Calculated properties

NaCuO2 [Cmcm] / r2SCAN+rVV10 / rigidity modulus 28 GPa / elastic modulus (E) 72 GPa
Ni3PaS4 [Pm-3n] / DFT (r2SCAN) / rigidity modulus 58 GPa / elastic modulus (E) 152 GPa
A15 V₃Rh / DFT (r2SCAN) / rigidity modulus 115 GPa / elastic modulus (E) 297 GPa
petedunnite (CaZnSi₂O₆) / DFT (r2SCAN) / rigidity modulus 62 GPa / elastic modulus (E) 158 GPa
YNi₂Be₃ intermetallic [P6/mmm] / DFT (r2SCAN) / rigidity modulus 63 GPa / elastic modulus (E) 164 GPa
GdAu intermetallic [Pmma] / DFT (r2SCAN) / rigidity modulus 16 GPa / elastic modulus (E) 45 GPa
sodium copper antimonide (NaCu₂Sb₂) [P4/nmm] / r2SCAN+rVV10 / rigidity modulus 8 GPa / elastic modulus (E) 24 GPa
rubidium thallium lead sulfide (RbTlPbS₂) [P2₁/m] / r2SCAN+rVV10 / rigidity modulus 10.4 GPa / elastic modulus (E) 27.1 GPa
Zr₂MoRe₃ intermetallic [P6₃/mmc] / DFT-PBE / rigidity modulus 57.1 GPa / elastic modulus (E) 158 GPa
Cu4Au3 [R-3m] / DFT (r2SCAN) / rigidity modulus 29 GPa / elastic modulus (E) 80 GPa
barium strontium tungsten oxide (Ba₂SrWO₆) [C2/m] / DFT (r2SCAN) / rigidity modulus 35 GPa / elastic modulus (E) 95 GPa
Ba₅(O₂)₄(OH)₂ [P1] / DFT (r2SCAN) / rigidity modulus 31.9 GPa / elastic modulus (E) 82.2 GPa
half-Heusler TiRhSb [F4̄3m] / r2SCAN+rVV10 / rigidity modulus 63 GPa / elastic modulus (E) 167 GPa
NaY(CN₂)₂ [C2/m] / DFT (r2SCAN) / rigidity modulus 19 GPa / elastic modulus (E) 52 GPa
TbCuZn [Pnma] / DFT-PBE / rigidity modulus 17 GPa / elastic modulus (E) 48 GPa
WB₃P₅ [P6₃mc], without spin polarization / DFT (r2SCAN) / rigidity modulus 143 GPa / elastic modulus (E) 332 GPa
Hf₃Ir₂Pt₇ intermetallic [P4/mmm] / DFT (r2SCAN) / rigidity modulus 122.6 GPa / elastic modulus (E) 318 GPa
potassium nickel germanide (KNi₂Ge₂) [I4/mmm] / DFT (r2SCAN) / rigidity modulus 9 GPa / elastic modulus (E) 24 GPa
praseodymium thorium sulfide (Pr₅Th₃S₆) [R3̄m], without spin polarization / r2SCAN+rVV10 / rigidity modulus 27.6 GPa / elastic modulus (E) 75 GPa
lithium lutetium carbide (LiLuC) [P4/nmm] / DFT (r2SCAN) / rigidity modulus 61.5 GPa / elastic modulus (E) 151 GPa
BaAgBi intermetallic [P6̄m2] / DFT (r2SCAN) / rigidity modulus 22 GPa / elastic modulus (E) 55 GPa
uranium trioxide (UO₃) [P2/m] / DFT (r2SCAN) / rigidity modulus 43 GPa / elastic modulus (E) 107 GPa
PrThAsTe [R3m] / r2SCAN+rVV10 / rigidity modulus 36 GPa / elastic modulus (E) 94 GPa
vanadium rhenium beryllium silicide (V₃Re₃BeSi₂) [P6̄2m] / DFT (r2SCAN) / rigidity modulus 140.6 GPa / elastic modulus (E) 358 GPa